At the PET-MAD-S 1.6 (machine-learned potential) level, Ca2Ir3Rh (R-3m) shows a bulk modulus of 157 GPa.
At the DFT (PBEsol) level, Ta₂MoGa₂ (P4/mbm) shows a bulk modulus of 210 GPa.
According to DFT (PBEsol), NiCu3Al2 (P3m1) has a bulk modulus of 139 GPa.
According to DFT (PBEsol), MgNiO₃ (R3̄) has a bulk modulus of 178 GPa.
At the SevenNet-0 (machine-learned potential) level, Al₂SiTe (I4̄2d) shows a bulk modulus of 48 GPa.
At the DFT (PBEsol) level, Mg₄GaSn (P4/mmm) shows a bulk modulus of 43 GPa.
At the PET-OMat-S+D3(BJ) (machine-learned potential) level, Cs₃Ag₃P₂ (R3̄m) shows a bulk modulus of 20 GPa.
At the DFT (PBEsol) level, BaSrF₂ (R3̄m) shows a bulk modulus of 37 GPa.
According to r2SCAN meta-GGA, ScNiZnAl (Imm2) has a bulk modulus of 120 GPa.
According to MACE-MPA-0+D3(BJ) (machine-learned potential), Mg₂Zn₃S₄O (C2) has a bulk modulus of 73 GPa.
According to PET-OMat-S (machine-learned potential), Al2GaB3N6 (P31m) has a bulk modulus of 236 GPa.
According to HSE06 hybrid DFT, Tl₈S₂TeSe (P1̄) (remark: doubtful: it relaxed to a cell whose proportions differ from the given one's by over 8%) has a bulk modulus of 11 GPa.
According to r2SCAN meta-GGA, LaYbSeS₂ (Cmc2₁) has a bulk modulus of 75 GPa.
According to PET-OMat-S (machine-learned potential), MgGaAlSe₂STe (P1) has a bulk modulus of 33 GPa.
According to PET-OMat-S (machine-learned potential), MgIrP (Pnma) has a bulk modulus of 148 GPa.
According to r2SCAN meta-GGA, NaAg₂PS₄ (I4̄2m) has a bulk modulus of 45 GPa.
At the vdW-DF-C09 level, KInCl₃ (R3̄) shows a bulk modulus of 20 GPa.
According to PET-MAD-S 1.6 (machine-learned potential), HfNbWC₃ (P3m1) has a bulk modulus of 272 GPa.
According to DFT-LDA, K₂LiRhH₆ (Fm3̄m) has a bulk modulus of 37 GPa.
According to PET-OMat-S (machine-learned potential), Ta₂Cr₃Mn (Cmmm) has a bulk modulus of 132 GPa.
According to PET-OMat-S (machine-learned potential), CuInSn (R3̄m) has a bulk modulus of 56 GPa.
At the DFT (PBEsol) level, Sr3Co2O4Cl2 (I4/mmm) shows a bulk modulus of 70 GPa.
At the PET-MAD-S 1.6+D3(BJ) (machine-learned potential) level, MgCd₂HgSeTe₃ (P1) shows a bulk modulus of 41 GPa.
According to MACE-MPA-0 (machine-learned potential), LaAu2ZnGa (F222) has a bulk modulus of 80 GPa.